DFT results

r2SCAN gives diffusion of interstitial H in calcium fluoride (fluorite-type, -1 charge state) (remark: this method missed its lab check) a three-dimensional diffusion barrier of 0.60 eV.
RPA+ on HSE06's orbitals predicts that diffusion of interstitial Ti in zinc telluride (zinc-blende, +1 charge state, unpaired electrons: 3) (remark: this method missed its lab check) has a three-dimensional diffusion barrier of 1.43 eV.
HSE06 gives S migration by the vacancy mechanism in GaAs (F-43m) (zinc-blende, on As's site, paired with a vacancy of As, charge -2) a three-dimensional migration energy of 3.06 eV.
r2SCAN predicts that Hf migration by the vacancy mechanism in GaN (P63mc) (wurtzite, on Ga's site, paired with a vacancy of Ga, charge -2) has a migration barrier in the (0 0 1) plane of 2.51 eV, an energy of the highest-lying transition state in which the impurity atom moves of 2.03 eV and a three-dimensional diffusion barrier (upper limit) of 2.55 eV.